Simulation summary

Compound & Symmetry & System & Functional & Result \\
\hline
K2MnF6 & Fm-3m & (111) surface, ending in K over 3 F & r2SCAN+U & surface relaxation Δz of the outer K atoms (relative to the slab center, outward positive) -0.14 Å \\
BaPdPtSn2 & P4/nmm & (100) surface, ending in BaPdPtSn2 over BaPdPtSn2 & DFT (r2SCAN) & surface relaxation Δz of the outer Ba atoms (relative to the slab center, outward positive) 0.02 Å; surface relaxation Δz of the outer Pd atoms (relative to the slab center, outward positive) -0.30 Å; surface relaxation Δz of the outer Pt atoms (relative to the slab center, outward positive) -0.19 Å \\